Calculated properties

DFT-r2SCAN predicts that HfZrTi<sub>2</sub>NbN<sub>5</sub> (Imm2, #44) (+2% uniaxial strain along [010], other dimensions held) has a density of states within about 0.2 eV of the Fermi level of 0.408 states/eV per atom, an energy relative to the unstrained cell of 7.296 meV/atom and a uniaxial stress, positive in tension of 10.98 GPa. DFT (LDA) gives Mg<sub>3</sub>Al<sub>4</sub> (C2/m, #12) (+2% biaxial strain in the (001) plane) a volume of 18.5 Å³/atom. LDA (VWN) gives ZrWMo (Imma, #74) (+1% biaxial strain in the (001) plane) a density of states within about 0.2 eV of the Fermi level of 0.513 states/eV per atom. DFT-PBEsol predicts that WSnS<sub>2</sub>Te<sub>2</sub> (Imm2, #44) (-1% biaxial strain in the (100) plane) has a longest distance from Sn to its first shell of neighbours of 3.067 Å and a strain normal to the (100) plane of 0.376 %. SCAN predicts that ZrSi<sub>2</sub>O<sub>6</sub> (C2, #5) (remark: doubtful: it includes the strain energy of another functional's geometry) has a formation energy of -3.22 eV/atom. PET-MAD-S 1.6 (machine-learned potential) gives TiVSi2 (R-3m) a lowest optical phonon at the zone centre (negative if imaginary) of 231.5 cm⁻¹. r2SCAN+rVV10 predicts that LiAgCl<sub>2</sub> (R-3m, #166) (-3% uniaxial strain along [0001]) has an electron effective mass of 0.40 m_e. DFT-HSE06 gives Mg<sub>3</sub>Hg<sub>2</sub>ZnTe<sub>6</sub> (P3m1, #156) a theoretical band gap of 1.22 eV. PET-OMat-S (machine-learned potential) predicts that Zn<sub>2</sub>SeTe (Pm, #6) (Pm order with 44% unlike pairs) has an energy relative to the Pm order with 56% unlike pairs of 5.865 meV/atom. SevenNet-l3i5 (machine-learned potential) gives BaNCOCl (P2<sub>1</sub>/m, #11) (remark: without LO-TO splitting) a highest zone-center phonon of 2236 cm-1. DFT-PBEsol gives FePt<sub>3</sub> (P4/mmm, #123) a lattice constant a of 3.866 Å, a lattice constant c of 3.825 Å, a density of 18.62 g/cm³, a mean distance to the nearest neighbour of 2.719 Å, a shortest distance from Pt to its first shell of neighbours of 2.719 Å and a longest distance from Pt to its first shell of neighbours of 2.734 Å. As measured, FePt3 (isoferroplatinum, Pm-3m) has a density of 18.41 g/cm³ (calculated from X-ray cell). DFT-PBEsol predicts that YSc<sub>2</sub>GaN<sub>4</sub> (C2/m, #12) has a hole mass (harmonic mean over directions) of 0.428 m_e. GW (G0W0@PBE) gives tungsten(VI) oxide (P4/nmm, #129) a theoretical band gap of 1.12 eV. Measurements on WO3 (P21/c) find a band gap of 2.7 eV. DFT-PBEsol gives NiCuAl<sub>3</sub> (P3m1, #156) (+2.4% shear strain between [1-100] and [0001]) a mean distance to the nearest neighbour of 2.426 Å, a shortest distance from Cu to its first shell of neighbours of 2.445 Å and a longest distance from Cu to its first shell of neighbours of 2.773 Å. AM05 gives hafnium silicate (Cmmm, #65) (+2.4% biaxial strain in the (001) plane) a lowest optical phonon at the zone centre (negative if imaginary) of 172.9 cm⁻¹. DFT-PBE gives strontium gallium tantalate (C2/m, #12) a formation energy of -2.77 eV/atom.